Calculated properties

[transition-state theory on rev-vdW-DF2//r2SCAN+rVV10] bare tetragonal W2N(001), of the β-Mo2N type, etch step *NH + HCl(g) → Cl (on 2 W) + *NH-H (HCl splitting its H-Cl bond; once the site has reacted with 1 HCl), in-plane supercell area: 1.46 nm2 (remark: not checked against measurements; a barrierless path may exist; a higher saddle may lie on the way; a lower path may exist; its electronic state is in doubt; the reference surface relaxed to a lower form; the saddle covers only a later part of the step; the surface is metastable, as it has a lower form): log10 of the rate constant of crossing the barrier in s⁻¹ (from the start of the path, 25 °C) = -13.1, log10 of the rate constant of crossing the barrier in s⁻¹ (from the start of the path, 250 °C) = -1.8, log10 of the rate constant of crossing the barrier in s⁻¹ (from the start of the path, 600 °C) = 4.2
[rev-vdW-DF2] adsorbed H atom on the Si-terminated NbSi₂(101̄2) surface precovered with 16.9 Nb atoms/nm², periodic surface cell of 1.53 square nanometres (remark: the surface itself rearranges; the layer rearranges into a lower form than its reference; an adsorbed state may be short-lived; the layer is metastable): net Bader charge on the adsorbate = -0.57 e, work function change on adsorption = -0.01 eV, highest harmonic wavenumber of the adsorbate = 1142 cm-1
[ωB97M-V//r2SCAN+rVV10] bixbyite-structure In₂O₃(111) fluorinated to 3.4 F per nm², reaction In(OH)2* + F* + H2O(g) → In(OH)3* + HF(g) at a top In atom (originally bonded to 3 O and 3 F), in-plane supercell area: 1.78 nm2 (remark: not checked against measurements): reaction energy of the ligand's uptake = 0.23 eV
[r2SCAN+rVV10] zinc-blende cadmium telluride (space group F4̄3m, no. 216), Si dopant on a Cd site: unpaired electrons (charge +2) = 0.0, unpaired electrons (charge +1) = 1, unpaired electrons (charge 0) = 0.0, local moment on the Si atom (charge +1, in its PAW sphere) = 0.16 μB
[RPBE] Cr at the coincidence-site interface formed by Ru(0001) and WC-structure TaN(0001) with Ta termination, A = 1.01 nm² per solute, coincidence lattice of 16:13 surface meshes, azimuthal rotation 13.9°, TaN strained by 2.2% and 2.2% (remark: not checked against measurements; an idealized interface, with no sites tried inside the TaN): segregation energy from a substitutional site in bulk Ru (negative if bound) (most stable site) = -0.06 eV
[PBEsol] B diffusing along the (101̄1)[12̄10] STGB of hcp Ru (remark: the same calculation in r2SCAN missed its lab check): segregation energy from its most stable site in bulk Ru (negative if bound) = -0.55 eV
[r2SCAN] titanium diboride (TiB₂) (space group P6/mmm, no. 191), Au dopant on a Ti site (remark: not checked against measurements; may not be converged with the cell's size): solution energy (against bulk Au and bulk Ti) = 7.78 eV
[r2SCAN+rVV10] wurtzite ZnO with Li on 16.7% of the cation sites and Ga on 16.7% of the cation sites, stress-free, one quasi-random Zn32Li8Ga8O48 cell, single domain: clamped-ion piezoelectric constant e33 = -0.54 C/m², internal-strain part of the piezoelectric constant e33 = 1.87 C/m², clamped-ion elastic constant C33 = 312 GPa
[harmonic transition-state theory on rev-vdW-DF2] reaction Hf(cyclo[C(CH2)CHCHCHCH])* → Hf* + cyclo[C(CH2)CHCHCHCH]* on Si-terminated HfSi(210) (axes b < c < a) (remark: this method missed its lab check on barriers): log10 of the forward rate constant in s⁻¹ (200 °C) = -16.0, log10 of the forward rate constant in s⁻¹ (300 °C) = -11.0, log10 of the forward rate constant in s⁻¹ (400 °C) = -7.4, log10 of the backward rate constant in s⁻¹ (300 °C, per site at unit coverages) = 4.6
[r2SCAN+rVV10] hydroxylated α-cristobalite SiO₂(101) (single silanols, 4.9 OH/nm²), band of the Si-O stretch of O bonded to Hf and Si (one mode per cell) at the reacting site after the step O-H* + HfCp(NMe2)3 → O-Hf(NMe2)3* + CpH, slab model with a cell area of 1.6 nm² (remark: the product may have lower forms): mean length of the stretching bonds = 1.592 Å, Cartesian force constant between the bond's two atoms (along the bond) = 29.0 eV/Å², share of the named motion in the band = 54 %
[DD-PBE0 on r2SCAN geometries] additional rhodium atom in the amorphous As₂Se₃ matrix, electron chemical potential at midgap (remark: the same calculation in r2SCAN missed its lab check; a learned potential made the glass; no lower charge was tried; the guest binds to a flaw of the glass in some cells): most stable charge state = -1 e
[BEEF-vdW on rev-vdW-DF2 geometries] bare NiAl(110), ordered monolayer of the sulfonic acid C18H38O3S (R-SO3H → RSO3* + ½ H2, R = octadecyl) (remark: this kind of calculation missed its lab check): packing density with the lowest energy per molecule (out of 3.46 and 4.33) = 4.33 molecules/nm²
[PBEsol on HSE06 geometries] rutile tin dioxide (space group P4₂/mnm, no. 136), complex formed by a Zn dopant on a Sn site and a N dopant on an O site, charge +2, spin 1/2, about C1 symmetry, nucleus: Sn with 6 O at 2.03 to 2.21 Å, 3.06 Å from the atom with the most spin (remark: the isotropic part lacks core polarization): isotropic ¹¹⁹Sn hyperfine coupling a = -424 MHz, axial ¹¹⁹Sn hyperfine coupling b (A∥ = a + 2b) = -14.5 MHz
[HSE06] V_Ga-H complex near the interface of Al₂O₃ on GaN(0001), distance from interface 1 3.4 Å, within GaN, (0001) Ga-face in contact with Al₂O₃ (remark: one site in one model; one charge is only metastable; the defect moves or rebonds away from this site; includes a wider rearrangement of the stack; an unsure charge correction; this method missed its lab check): transition level above valence band of GaN (+5/+4) = -0.29 eV
[HSE06] alpha-germanium, complex formed by an O interstitial and a N substitutional, at the measured lattice, charge 0, C1 symmetry, local vibrational mode: the 2nd highest of 4 (remark: the cell may be too small): harmonic wavenumber (64-site cell, one k-point) = 647 cm-1
[optB88-vdW//rev-vdW-DF2] AlI₃ on Al-terminated Ni₂Al₃(101̄1) (remark: the same calculation in rev-vdW-DF2 missed its lab check; some starts fell apart, so it may be short-lived): adsorption energy (negative if bound) = -3.01 eV, formation energy (against Al(s), HI(g) and H2(g)) = -5.97 eV
[r2SCAN on HSE06 geometries] monoclinic ZrO2 (space group P21/c), N on O's site next to Y on Zr's site, charge +1, spin 1/2, on the O site with 3 Zr at a mean 2.09 Å, about C1 symmetry, nucleus: Zr with 7 O at 2.04 to 2.30 Å, 3.14 Å from the atom with the most spin (remark: the isotropic part lacks core polarization; in a test radical the isotropic part was over 25% off the all-electron value): axial ⁹¹Zr hyperfine coupling b (A∥ = a + 2b) = -2.85 MHz
[r2SCAN] a-Ga-Zn-O (cation ratio Ga:Zn = 1:5), Zn atom (bonded to 4 O; 3.72 Å from the defect) at an O vacancy holding one H (charge +1; as H on metal; the missing O was bonded to 2 Ga and 1 Zn; nearest metals Ga at 1.7 Å, Zn at 2.0 Å, Ga at 2.9 Å, Zn at 3.1 Å and Ga at 3.4 Å) (remark: such values missed their lab check; a learned potential made the glass): quadrupole coupling C_Q of ⁶⁷Zn = 27.5 MHz, field-gradient asymmetry η = 0.38
[binary-encounter-Bethe (BEB) theory on Hartree-Fock orbitals with an ωB97M-V threshold] gaseous PdCl2(cod), name: dichloro(1,5-cyclooctadiene)palladium (remark: not checked against measurements): electron-impact ionization rate coefficient (Maxwellian electrons, kT = 2 eV) = 8.5e-16 m³/s, electron-impact ionization rate coefficient (Maxwellian electrons, kT = 3 eV) = 6.4e-15 m³/s, electron-impact ionization rate coefficient (Maxwellian electrons, kT = 5 eV) = 3.9e-14 m³/s, electron-impact ionization rate coefficient (Maxwellian electrons, kT = 10 eV) = 2e-13 m³/s
[r2SCAN+rVV10] AlN(101̄0) with each surface Al terminated by one F and each surface N by one H, etch step *AlF + *N + HF(g) + H2O(g) → *AlF-F + *N-H + H2O(g), where F is shared with Al (HF splitting its H-F bond over AlF and N, with H2O as the proton's relay), lateral cell size: 0.93 nm²: change in the cell's outward dipole (after the step, with any gaseous product gone, from the surface before the step) = -0.08 e Å
[HSE06] β-Ga2O3 (space group C2/m), Be on Ga's site next to interstitial H, charge +1, spin 1/2, on the Ga site with 4 O at a mean 1.84 Å, about C1 symmetry, nucleus: O with 1 Be at 1.73 Å and 2 Ga at 1.93 to 2.11 Å, with the most spin: isotropic ¹⁷O hyperfine coupling a = -67.8 MHz, axial ¹⁷O hyperfine coupling b (A∥ = a + 2b) = -114 MHz, quadrupole coupling eQVzz/h of ¹⁷O = -9.93 MHz, field-gradient asymmetry η = 0.24, net spin on the atom (in its Voronoi cell) = 0.734 electrons, net s spin on the atom (in its PAW sphere) = 0.014 electrons
[binary-encounter-Bethe (BEB) theory on Hartree-Fock orbitals with an ωB97M-V threshold] gaseous P(NH2)(OtBu)2, name: aminobis(tert-butoxy)phosphine (remark: not checked against measurements): electron-impact ionization rate coefficient (Maxwellian electrons, kT = 2 eV) = 5.6e-16 m³/s, electron-impact ionization rate coefficient (Maxwellian electrons, kT = 3 eV) = 4.5e-15 m³/s, electron-impact ionization rate coefficient (Maxwellian electrons, kT = 5 eV) = 3.1e-14 m³/s, electron-impact ionization rate coefficient (Maxwellian electrons, kT = 10 eV) = 1.8e-13 m³/s
[HSE06 ΔSCF on r2SCAN+rVV10 geometries] β-Si3N4(0001) with 6.0 NH2 and 6.0 NH per nm², C atom (in a molecule with no bond to the surface; bonded to 3 H and C; one of 3 alike) of intact adsorbed tBuCOOH, coverage 0.67 per nm² (remark: not checked against measurements): core-level C 1s binding-energy shift (relative to C bonded to 3 H and C in gaseous tBuCOOH, a mean over 3 such atoms) = -1.75 eV
[r2SCAN] anion-doped polar o-HfO₂ with 3.12% of the anion sites occupied by N and 1.56% of the O sites vacant as charge compensation, (111) film, +2% biaxial strain, Hf₃₂O₆₁N₂ supercell, uniform switching with O crossing the cation planes via Pbcm (remark: not checked against measurements): switching barrier = 193.9 meV per formula unit, energy of the reversed state relative to the start, with the dopants left in place = 16.7 meV per formula unit, spontaneous polarization (half the charge switched along c) = 72.1 μC/cm²